{"formula": "cubic Sr2CoTaO6", "sg": "Fm-3m", "xc": "Boltzmann equation in r2SCAN+U", "κl,avg (300 K, phonon BTE, r2SCAN+U) [W m-1 K-1]": 7.47, "lattice thermal conductivity along the least conductive direction at room temperature (BTE, r2SCAN+U) [W m-1 K-1]": 7.47, "κL,max/κL,min at room temperature from the r²SCAN+U phonon BTE": 1.00}